Crystal	Symmetry	Method	Remark	Result
YAg4Al	F-43m	DFT-PBEsol	-	shear modulus (Hill average) 41.37 GPa; Young's modulus (Hill average) 109.5 GPa; elastic constant C11 143.9 GPa; elastic constant C12 83.18 GPa; elastic constant C44 50.90 GPa; Poisson's ratio (Hill average) 0.324
Li4Al4Si3Ge	P-43m	PET-OMAD-S (machine-learned potential)	-	shear modulus (Hill average) 49.19 GPa; Young's modulus (Hill average) 117.4 GPa; highest zone-centre vibration of the computed cell 401.0 cm⁻¹; energy of mixing from LiAlGe and LiAlSi in the F-43m structure -0.190 meV/atom; Poisson's ratio (Hill average) 0.193; longitudinal speed of sound in a polycrystal 7.415 km/s
AgHg2AlTe4	I-42m	PET-OMat-S (machine-learned potential)	-	shear modulus (Hill average) 14.78 GPa; Young's modulus (Hill average) 39.05 GPa; elastic constant C11 49.64 GPa; elastic constant C12 30.76 GPa; elastic constant C13 30.50 GPa; elastic constant C33 45.12 GPa
Ga4AsP3	Cm	DFT-PBEsol	-	shear modulus (Hill average) 49.98 GPa; Young's modulus (Hill average) 124.3 GPa; highest zone-centre vibration of the computed cell 357.2 cm⁻¹; energy of mixing from GaAs and GaP in the P63mc structure 6.756 meV/atom; Poisson's ratio (Hill average) 0.243; Vickers hardness (empirical estimate) 7.547 GPa
SrIn3	R-3m	PET-OMat-S (machine-learned potential)	doubtful: it relaxed to a cell whose proportions differ from the given one's by over 8%	shear modulus (Hill average) 8.42 GPa; Young's modulus (Hill average) 22.94 GPa; elastic constant C11 51.03 GPa; elastic constant C12 19.84 GPa; elastic constant C13 25.03 GPa; elastic constant C33 25.80 GPa
Hf2SnPbO8	C2	DFT-PBEsol	-	shear modulus (Hill average) 38.15 GPa; Young's modulus (Hill average) 107.3 GPa; highest zone-centre vibration of the computed cell 681.2 cm⁻¹; energy of mixing from HfSnO4 and HfPbO4 in the C2/c structure 6.787 meV/atom; Poisson's ratio (Hill average) 0.406; longitudinal speed of sound in a polycrystal 4.991 km/s
TiTaZn4	P4/mmm	MACE-MPA-0 (machine-learned potential)	-	shear modulus (Hill average) 61.84 GPa; Young's modulus (Hill average) 159.4 GPa; elastic constant C11 191.3 GPa; elastic constant C12 91.02 GPa; elastic constant C13 100.9 GPa; elastic constant C33 166.2 GPa
Sc5In3N8	Pmmm	DFT-PBEsol	-	shear modulus (Hill average) 127.7 GPa; Young's modulus (Hill average) 315.5 GPa; Poisson's ratio (Hill average) 0.236; longitudinal speed of sound in a polycrystal 7.818 km/s; transverse speed of sound in a polycrystal 4.598 km/s
InGaF6	R-3	DFT-PBEsol	-	shear modulus (Hill average) 30.16 GPa; Young's modulus (Hill average) 64.83 GPa; highest zone-centre vibration of the computed cell 611.1 cm⁻¹; energy of mixing from GaF3 and InF3 in the R-3c structure -4.683 meV/atom; longitudinal speed of sound in a polycrystal 3.748 km/s; transverse speed of sound in a polycrystal 2.541 km/s
Cs2Ag2HfSe4	C222	MACE-MPA-0 (machine-learned potential)	-	shear modulus (Hill average) 11.46 GPa; Young's modulus (Hill average) 28.91 GPa; Poisson's ratio (Hill average) 0.261; longitudinal speed of sound in a polycrystal 2.560 km/s; transverse speed of sound in a polycrystal 1.456 km/s; elastic Debye temperature 149.8 K
Ga2BP3	P3m1	PET-OMAD-S (machine-learned potential)	-	shear modulus (Hill average) 57.08 GPa; Young's modulus (Hill average) 143.3 GPa; elastic constant C11 170.2 GPa; elastic constant C12 58.06 GPa; elastic constant C13 51.30 GPa; elastic constant C33 220.2 GPa
Rb2CN2	C2/m	DFT-PBEsol	-	shear modulus (Hill average) 10.44 GPa; Young's modulus (Hill average) 27.99 GPa; Poisson's ratio (Hill average) 0.341; longitudinal speed of sound in a polycrystal 3.523 km/s; transverse speed of sound in a polycrystal 1.732 km/s
LaAuSi	P63mc	MACE-MPA-0 (machine-learned potential)	doubtful	shear modulus (Hill average) 37.76 GPa; Young's modulus (Hill average) 95.30 GPa; elastic constant C11 140.0 GPa; elastic constant C12 46.90 GPa; elastic constant C13 42.59 GPa; elastic constant C33 80.00 GPa
SrIr3B2	P6/mmm	MACE-MPA-0 (machine-learned potential)	-	shear modulus (Hill average) 121.8 GPa; Young's modulus (Hill average) 309.1 GPa; elastic constant C11 391.7 GPa; elastic constant C12 134.9 GPa; elastic constant C13 133.1 GPa; elastic constant C33 420.9 GPa
BaSrCa2O2Se2	P3m1	MACE-MPA-0 (machine-learned potential)	-	shear modulus (Hill average) 18.29 GPa; Young's modulus (Hill average) 48.04 GPa; elastic constant C11 65.31 GPa; elastic constant C12 30.97 GPa; elastic constant C13 32.70 GPa; elastic constant C33 61.77 GPa
W3Ge4	I4/mmm	SevenNet-0 (machine-learned potential)	-	shear modulus (Hill average) 25.90 GPa; Young's modulus (Hill average) 73.75 GPa; elastic constant C11 190.0 GPa; elastic constant C12 168.1 GPa; elastic constant C13 117.0 GPa; elastic constant C33 268.8 GPa
ZrAgIn	F-43m	DFT (LDA)	-	shear modulus (Hill average) 47.04 GPa; Young's modulus (Hill average) 123.9 GPa; elastic constant C11 165.3 GPa; elastic constant C12 86.68 GPa; elastic constant C44 53.02 GPa; Poisson's ratio (Hill average) 0.317
PtAg5	P-6m2	EAM (force field)	-	shear modulus (Hill average) 37.96 GPa; Young's modulus (Hill average) 103.2 GPa; elastic constant C11 193.2 GPa; elastic constant C12 110.5 GPa; elastic constant C13 74.11 GPa; elastic constant C33 195.1 GPa
HgCdSSe	Pmm2	PET-OMAD-S (machine-learned potential)	-	shear modulus (Hill average) 14.27 GPa; Young's modulus (Hill average) 39.37 GPa; Poisson's ratio (Hill average) 0.379; longitudinal speed of sound in a polycrystal 3.335 km/s; transverse speed of sound in a polycrystal 1.471 km/s; elastic Debye temperature 165.4 K
Ag2HgSiSSe3	Cm	PET-MAD-S 1.6 (machine-learned potential)	-	shear modulus (Hill average) 13.09 GPa; Young's modulus (Hill average) 35.84 GPa; Poisson's ratio (Hill average) 0.369; longitudinal speed of sound in a polycrystal 3.259 km/s; transverse speed of sound in a polycrystal 1.484 km/s; elastic Debye temperature 170.5 K
LaScAuSi2	I-4m2	PET-MAD-S 1.6 (machine-learned potential)	-	shear modulus (Hill average) 45.05 GPa; Young's modulus (Hill average) 114.5 GPa; elastic constant C11 147.5 GPa; elastic constant C12 59.17 GPa; elastic constant C13 52.15 GPa; elastic constant C33 129.3 GPa
In3Ga3SSe5	Cm	rVV10	-	shear modulus (Hill average) 14.72 GPa; Young's modulus (Hill average) 37.65 GPa; Poisson's ratio (Hill average) 0.279
wolframite-type gallium tantalate	-	MACE-MPA-0 (machine-learned potential)	-	shear modulus (Hill average) 81.20 GPa; Young's modulus (Hill average) 212.6 GPa; Poisson's ratio (Hill average) 0.309; longitudinal speed of sound in a polycrystal 6.088 km/s; transverse speed of sound in a polycrystal 3.201 km/s; elastic Debye temperature 479.3 K
Ba2SrCaBi2Br2	R3m	DFT-PBEsol	-	shear modulus (Hill average) 11.53 GPa; Young's modulus (Hill average) 30.37 GPa; highest zone-centre vibration of the computed cell 150.7 cm⁻¹; energy of mixing from BaCaBiBr and BaSrBiBr in the R-3m structure 5.549 meV/atom; Poisson's ratio (Hill average) 0.317; longitudinal speed of sound in a polycrystal 2.887 km/s